Task: estimate the r2SCAN meta-GGA result for In$_4$SnSb$_2$Se (space group I$\bar{4}$2m).
Answer: density 5.460 g/cm3, avg. NN distance r$_{NN}$ 2.800 Å, lattice parameter a 6.480 Å, lattice parameter c 13.05 Å and average distance from the In site to its 4 nearest neighbors 2.812 Å